At the HSE06-D3(BJ)//r2SCAN+rVV10 level, an inhibitor layer of (tert-butyl)(dimethylamino)dimethylsilane (bound by SiMe2(tBu)(NMe2) + H* → SiC6H15* + C2H7N) on OH-terminated amorphous SiO2 (4.1 OH nm⁻²) (surface cell area 1.45 nm²) (remark: r2SCAN+rVV10 missed its lab check on layers' densities and losses; one patch of a glass that a learned potential made; the slab has a lower form) shows a saturation coverage θ_sat (filled until no sites remain or further molecules gain over 0.6 eV less than the first) of 2.1 molecules per nm².